Simulation summary

compound & functional & Pt-C bond length in the transition state (breaking bond) [angstrom] & absolute value of the transition-state imaginary frequency, frozen slab [cm^-1] & net charge on the adsorbate at the saddle point (Bader partitioning) [e] & ZPE correction to Ea,fwd [eV] \\
\hline
elementary step Pt(CH2CHCH2)2* + * → Pt(CH2CHCH2)* + CH2CHCH2* on Pt(111) & rev-vdW-DF2 & 2.55 & 177 & 0.18 & -0.04 \\